DFT results

the reaction Cu(acac)2* → Cu(acac)* + acac* on Al-terminated θ-CuAl2(001) precovered with 2.7 C2H5 per nm², 1.83 nm² cell, acac: acetylacetonate
functional: harmonic transition-state theory on RPBE//rev-vdW-DF2
remark: the surface itself rearranges; it may split as it lands; the saddle has no imaginary mode on a rigid slab; an earlier saddle may be higher; may be too fast, as any rise to the separated fragments isn't counted
log10 of the forward rate constant in s⁻¹ (200 °C): 9.9
log10 of the forward rate constant in s⁻¹ (300 °C): 10.3
log10 of the forward rate constant in s⁻¹ (400 °C): 10.6

surface reaction CH3C(O)2CHC(CH3)O_ads → CH3C(CH)O_ads + CH3C(O)O_ads over Pt(111)
functional: harmonic transition-state theory on RPBE//rev-vdW-DF2
log10 of the forward rate constant in s⁻¹ (200 °C): 12.2
log10 of the forward rate constant in s⁻¹ (300 °C): 12.3
log10 of the forward rate constant in s⁻¹ (400 °C): 12.5
log10 of the backward rate constant in s⁻¹ (300 °C, per site at unit coverages): -5.2

reaction Rh(acac)(cod)* → Rh(cyclo[CH2CH2CHCHCH2CHCHCH])(acac)* + H* on Rh(211) precovered with 5.6 Al per nm², 1.78 nm² cell, acac: acetylacetonate, cod: 1,5-cyclooctadiene
functional: harmonic transition-state theory on RPBE//rev-vdW-DF2
remark: it may split as it lands; may be too fast, as any rise to the separated fragments isn't counted
log10 of the forward rate constant in s⁻¹ (200 °C): -5.2
log10 of the forward rate constant in s⁻¹ (300 °C): -2.2
log10 of the forward rate constant in s⁻¹ (400 °C): 0.0

the reaction SiH2I2* → SiHI2* + H* on Si-terminated tetragonal MoSi2(112) precovered with 3.6 (Cp) per nm², 1.65 nm² cell
functional: harmonic transition-state theory on optB88-vdW//rev-vdW-DF2
remark: the same calculation in rev-vdW-DF2 missed its lab check on clean surfaces' barriers; the layer rearranges into a higher form than its reference, and a lower one may exist; the search may have missed a lower arrangement of the layer; the barrier may be too low, as DFT didn't follow the whole path
log10 of the forward rate constant in s⁻¹ (200 °C): -0.6
log10 of the forward rate constant in s⁻¹ (300 °C): 1.6
log10 of the forward rate constant in s⁻¹ (400 °C): 3.2
log10 of the backward rate constant in s⁻¹ (300 °C, per site at unit coverages): 3.6
log10 of the reaction probability per collision from the gas (300 °C, if the layer doesn't block it): -10.6

reaction Zr(CH3CH(CH2)CH3)I3* → Zr(CH3C(CH2)CH3)I3* + H* on Al-terminated D023-ZrAl3(110)
functional: harmonic transition-state theory on optB88-vdW//rev-vdW-DF2
remark: the same calculation in rev-vdW-DF2 missed its lab check on barriers; the barrier may be too low, as DFT didn't follow the whole path
log10 of the forward rate constant in s⁻¹ (200 °C): 8.3
log10 of the forward rate constant in s⁻¹ (300 °C): 9.2
log10 of the forward rate constant in s⁻¹ (400 °C): 9.8
log10 of the backward rate constant in s⁻¹ (300 °C, per site at unit coverages): 8.6

the reaction AlI3* → AlI2* + I* on Al/Ni-terminated NiAl(110) precovered with 2.4 dmap per nm², 1.64 nm² cell, dmap: 1-dimethylamino-2-propoxide
functional: harmonic transition-state theory on RPBE//rev-vdW-DF2
remark: it may split as it lands; the layer has a lower arrangement that the search missed; the saddle has no imaginary mode on a rigid slab; may be too fast, as any rise to the separated fragments isn't counted; the reactant is unbound in this method, so this means little
log10 of the forward rate constant in s⁻¹ (200 °C): 8.9
log10 of the forward rate constant in s⁻¹ (300 °C): 9.5
log10 of the forward rate constant in s⁻¹ (400 °C): 9.9

reaction TaH(NH2)Cp2* → TaHCp2(NH)* + H* on N-terminated ε-TaN(10-11)
functional: harmonic transition-state theory on rev-vdW-DF2
remark: this method missed its lab check on barriers; an adsorbate's ring lies on the surface, and has nearly left its metal
log10 of the forward rate constant in s⁻¹ (200 °C): 8.2
log10 of the forward rate constant in s⁻¹ (300 °C): 9.0
log10 of the forward rate constant in s⁻¹ (400 °C): 9.7

dissociation of adsorbed SiH2OC(CH3)(CHC(CH3)(O)) into adsorbed acetylacetonate (acac) and adsorbed SiH2 on the Co/Si-terminated (110) surface of CoSi2, acac: acetylacetonate
functional: harmonic transition-state theory on RPBE//rev-vdW-DF2
log10 of the forward rate constant in s⁻¹ (200 °C): 4.4
log10 of the forward rate constant in s⁻¹ (300 °C): 6.1
log10 of the forward rate constant in s⁻¹ (400 °C): 7.2
log10 of the backward rate constant in s⁻¹ (300 °C, per site at unit coverages): 5.5